Computed values

amorphous In-Zn-O with In:Zn = 2:1, O atom (bonded to 3 In and 1 Zn at 1.93 to 2.20 Å), non-defective cell, melt-quench realization 3
functional: HSE06 on r²SCAN geometries
remark: such values missed their lab check; a learned potential made the glass
quadrupole coupling C_Q of ¹⁷O: -2.94 MHz

amorphous Ga-Zn-O with Ga:Zn = 1:5, O atom (bonded to 1 Ga and 3 Zn at 1.87 to 2.15 Å), non-defective cell, melt-quench realization 6
functional: r²SCAN
remark: such values missed their lab check; a learned potential made the glass
quadrupole coupling C_Q of ¹⁷O: 1.92 MHz
field-gradient asymmetry η: 0.54

amorphous In-Zn-O with In:Zn = 1:2, O atom (bonded to 2 In and 2 Zn; 2.29 Å from the defect) at an O vacancy holding one H (charge +1; as H on metal; the missing O was bonded to 5 Zn; nearest metals Zn at 1.9 Å, Zn at 2.0 Å, Zn at 2.1 Å, Zn at 2.4 Å and Zn at 2.5 Å)
functional: LAK on r²SCAN geometries
remark: such values missed their lab check; a learned potential made the glass
quadrupole coupling C_Q of ¹⁷O: 2.40 MHz

amorphous In-Zn oxide (In:Zn = 5:1), O atom (bonded to 3 In; 3.42 Å from the defect) at an O vacancy (charge +2; the missing O was bonded to 4 In; nearest metals In at 2.3 Å, In at 2.7 Å, In at 2.7 Å, In at 2.9 Å and In at 3.5 Å)
functional: LAK on r²SCAN geometries
remark: such values missed their lab check; a learned potential made the glass; includes a lasting rearrangement of the glass
quadrupole coupling C_Q of ¹⁷O: 4.67 MHz

amorphous In-Ga-Zn oxide (In:Ga:Zn = 2:3:1), O atom (bonded to 1 In and 2 Ga at 1.87 to 2.11 Å), defect-free, quenched sample 3
functional: r²SCAN
remark: such values missed their lab check; a learned potential made the glass
quadrupole coupling C_Q of ¹⁷O: 5.97 MHz
field-gradient asymmetry η: 0.55

non-crystalline In–Ga–Zn oxide with [In]:[Ga]:[Zn] = 2:1:1, O atom (bonded to 3 In; to 4 In without the defect; 3.04 Å from the defect) at an O vacancy with one H 3.4 Å away (charge -1; as H on metal; the missing O was bonded to 3 In and 1 Zn; the metals nearest to the vacant site are Ga at 1.6 Å, In at 1.7 Å, In at 2.4 Å, Zn at 3.0 Å and In at 3.6 Å)
functional: HSE06 on r²SCAN geometries
remark: such values missed their lab check; a learned potential made the glass; metals trap two of the electrons, and in HSE06 such forms are almost never as stable as charge +1
quadrupole coupling C_Q of ¹⁷O: -5.62 MHz

a-InGaZnO4 cooled at a rate of 3 × 10¹² K/s, O atom (bonded to 3 In; to 2 In and 1 Ga without the defect; 3.30 Å from the defect) at interstitial H (charge -1; as H on metal; nearest metals Zn at 1.6 Å, Ga at 1.7 Å, Zn at 3.0 Å, Ga at 3.2 Å and In at 3.3 Å)
functional: LAK on r²SCAN geometries
remark: such values missed their lab check; a learned potential made the glass; usually not the lowest form at this charge
quadrupole coupling C_Q of ¹⁷O: 2.97 MHz

non-crystalline In–Ga–Zn oxide with [In]:[Ga]:[Zn] = 1:3:6, O atom (bonded to 2 Ga and 1 Zn; 2.06 Å from the defect) at an O vacancy (charge +2; the missing O was bonded to 1 In, 1 Ga and 2 Zn; nearest metals Ga at 2.2 Å, Zn at 2.2 Å, Zn at 2.3 Å, In at 2.5 Å and Zn at 2.9 Å)
functional: HSE06 on r²SCAN geometries
remark: such values missed their lab check; a learned potential made the glass
quadrupole coupling C_Q of ¹⁷O: 5.13 MHz

amorphous In-Ga-O with In:Ga = 1:2, O atom (bonded to 3 Ga; 3.75 Å from the defect) at interstitial H (charge -1; as H on metal; nearest metals Ga at 1.8 Å, In at 2.0 Å, In at 2.7 Å, Ga at 3.2 Å and In at 3.4 Å)
functional: HSE06 on r²SCAN geometries
remark: such values missed their lab check; a learned potential made the glass; usually not the lowest form at this charge
quadrupole coupling C_Q of ¹⁷O: 4.76 MHz

amorphous In-Ga oxide (In:Ga = 3:1), O atom (bonded to 3 In; 3.12 Å from the defect) at an O vacancy holding one H (charge -1; as H on metal; the missing O was bonded to 4 In; nearest metals In at 2.0 Å, In at 2.3 Å, In at 2.3 Å, In at 2.3 Å and In at 3.6 Å)
functional: HSE06 on r²SCAN geometries
remark: such values missed their lab check; a learned potential made the glass; it may ionize in a larger cell; metals trap two of the electrons, and in HSE06 such forms are almost never as stable as charge +1
quadrupole coupling C_Q of ¹⁷O: 4.75 MHz

amorphous In-Zn-O with In:Zn = 1:5, O atom (bonded to 1 In and 3 Zn; 3.15 Å from the defect) at interstitial H (charge -1; as H on metal; nearest metals Zn at 1.6 Å, Zn at 1.8 Å, Zn at 2.2 Å, Zn at 3.3 Å and Zn at 3.3 Å)
functional: LAK on r²SCAN geometries
remark: such values missed their lab check; a learned potential made the glass; usually not the lowest form at this charge; includes a lasting rearrangement of the glass
quadrupole coupling C_Q of ¹⁷O: -1.99 MHz

non-crystalline In–Ga–Zn oxide with [In]:[Ga]:[Zn] = 10:1:1, O atom (bonded to 4 In; 3.85 Å from the defect) at interstitial H (charge +1; as a hydroxyl; nearest metals In at 2.6 Å, In at 2.6 Å, Zn at 2.7 Å, In at 2.8 Å and In at 3.3 Å)
functional: HSE06 on r²SCAN geometries
remark: such values missed their lab check; a learned potential made the glass
quadrupole coupling C_Q of ¹⁷O: -2.56 MHz

non-crystalline In–Ga–Zn oxide with [In]:[Ga]:[Zn] = 1:1:2, O atom (bonded to 1 In, 1 Ga and 1 Zn; 3.98 Å from the defect) at an O vacancy holding one H (charge -1; as H on metal; the missing O was bonded to 1 In, 1 Ga and 2 Zn; nearest metals In at 1.7 Å, Zn at 2.1 Å, Zn at 2.2 Å, Ga at 2.6 Å and Ga at 3.5 Å)
functional: HSE06 on r²SCAN geometries
remark: such values missed their lab check; a learned potential made the glass; metals trap two of the electrons, and in HSE06 such forms are almost never as stable as charge +1
quadrupole coupling C_Q of ¹⁷O: 5.97 MHz

non-crystalline In–Ga–Zn oxide with [In]:[Ga]:[Zn] = 4:1:1, O atom (bonded to 2 In and 1 Ga at 1.96 to 2.11 Å), non-defective cell, melt-quench realization 6
functional: r²SCAN
remark: such values missed their lab check; a learned potential made the glass
quadrupole coupling C_Q of ¹⁷O: 3.17 MHz
field-gradient asymmetry η: 0.28

a-Ga2O3, O atom (bonded to 3 Ga; 2.49 Å from the defect) at an O vacancy (charge +2; the missing O was bonded to 3 Ga; nearest metals Ga at 1.9 Å, Ga at 2.4 Å, Ga at 2.7 Å, Ga at 3.0 Å and Ga at 3.2 Å)
functional: HSE06 on r²SCAN geometries
remark: such values missed their lab check; a learned potential made the glass
quadrupole coupling C_Q of ¹⁷O: 6.98 MHz

amorphous In-Ga-Zn oxide (In:Ga:Zn = 1:2:1), O atom (bonded to 3 Ga at 1.82 to 1.98 Å), defect-free, quenched sample 8
functional: r²SCAN
remark: such values missed their lab check; a learned potential made the glass
quadrupole coupling C_Q of ¹⁷O: -2.75 MHz
field-gradient asymmetry η: 0.87

amorphous Ga-Zn-O with Ga:Zn = 5:1, O atom (bonded to 3 Ga; 2.89 Å from the defect) at interstitial H (charge +1; as a hydroxyl; nearest metals Ga at 2.4 Å, Ga at 2.4 Å, Ga at 2.8 Å, Zn at 2.9 Å and Ga at 3.0 Å)
functional: LAK on r²SCAN geometries
remark: such values missed their lab check; a learned potential made the glass
quadrupole coupling C_Q of ¹⁷O: 5.79 MHz

non-crystalline In–Ga–Zn oxide with [In]:[Ga]:[Zn] = 2:1:3, O atom (bonded to 2 In and 2 Zn; 3.15 Å from the defect) at an O vacancy (charge +2; the missing O was bonded to 1 Ga and 3 Zn; nearest metals Zn at 2.3 Å, Zn at 2.4 Å, Zn at 2.6 Å, Ga at 3.0 Å and Zn at 3.4 Å)
functional: LAK on r²SCAN geometries
remark: such values missed their lab check; a learned potential made the glass
quadrupole coupling C_Q of ¹⁷O: 3.83 MHz

non-crystalline In–Ga–Zn oxide with [In]:[Ga]:[Zn] = 3:1:1, O atom (bonded to 2 In and 1 Ga; 2.84 Å from the defect) at an O vacancy with one H 2.7 Å away (charge -1; as H on metal; the missing O was bonded to 2 In and 1 Ga; the metals nearest to the vacant site are In at 1.5 Å, Ga at 1.7 Å, In at 2.9 Å, Zn at 3.2 Å and In at 3.3 Å)
functional: LAK on r²SCAN geometries
remark: such values missed their lab check; a learned potential made the glass; metals trap two of the electrons, and in HSE06 such forms are almost never as stable as charge +1; includes a lasting rearrangement of the glass
quadrupole coupling C_Q of ¹⁷O: 5.62 MHz

amorphous Ga-Zn-O with Ga:Zn = 1:2, O atom (bonded to 1 Ga and 3 Zn; 3.06 Å from the defect) at interstitial H (charge -1; as H on metal; nearest metals Zn at 1.6 Å, Ga at 2.9 Å, Zn at 3.0 Å, Zn at 3.2 Å and Ga at 3.4 Å)
functional: r²SCAN
remark: such values missed their lab check; a learned potential made the glass; usually not the lowest form at this charge
quadrupole coupling C_Q of ¹⁷O: 1.55 MHz
field-gradient asymmetry η: 0.22

amorphous Ga-Zn-O with Ga:Zn = 1:1, O atom (bonded to 1 Ga and 3 Zn; 3.59 Å from the defect) at an O vacancy (charge 0; the missing O was bonded to 2 Ga and 1 Zn; nearest metals Ga at 1.7 Å, Zn at 1.9 Å, Ga at 2.9 Å, Ga at 3.0 Å and Ga at 3.6 Å)
functional: HSE06 on r²SCAN geometries
remark: such values missed their lab check; a learned potential made the glass; includes a lasting rearrangement of the glass
quadrupole coupling C_Q of ¹⁷O: -3.82 MHz

non-crystalline In–Ga–Zn oxide with [In]:[Ga]:[Zn] = 3:1:2, O atom (bonded to 1 In, 1 Ga and 1 Zn; to 1 In, 1 Ga and 2 Zn without the defect; 2.65 Å from the defect) at two interstitial H from a split H2 (charge 0; as one H on metal and a hydroxyl; the metals nearest to either H are Zn at 1.6 Å, Zn at 1.9 Å, Ga at 2.3 Å, Zn at 2.5 Å and In at 2.7 Å)
functional: HSE06 on r²SCAN geometries
remark: such values missed their lab check; a learned potential made the glass; includes a lasting rearrangement of the glass
quadrupole coupling C_Q of ¹⁷O: 5.37 MHz

amorphous In-Ga-Zn oxide (In:Ga:Zn = 5:1:3), O atom (bonded to 2 In and 2 Zn; 2.97 Å from the defect) at interstitial H (charge +1; as a hydroxyl; nearest metals In at 2.5 Å, In at 2.6 Å, Zn at 2.6 Å, In at 2.7 Å and Zn at 2.7 Å)
functional: r²SCAN
remark: such values missed their lab check; a learned potential made the glass
quadrupole coupling C_Q of ¹⁷O: 2.78 MHz
field-gradient asymmetry η: 0.75

amorphous In-Ga-O with In:Ga = 1:1, O atom (bonded to 2 In and 1 Ga; 2.70 Å from the defect) at an O vacancy holding one H (charge +1; as H on metal; the missing O was bonded to 1 In and 2 Ga; nearest metals Ga at 1.9 Å, In at 2.3 Å, Ga at 2.8 Å, In at 3.5 Å and In at 3.6 Å)
functional: HSE06 on r²SCAN geometries
remark: such values missed their lab check; a learned potential made the glass
quadrupole coupling C_Q of ¹⁷O: 6.07 MHz